Calculations on barium monotelluride in No. 194 (at p = 1.5 GPa) with DFT-HSE06 yield a calculated lowest direct bandgap of 2.502 eV.
With SG4, we obtain for ordered Ba0.5Sr0.5Te in No. 166 a calculated lowest direct bandgap of 1.989 eV.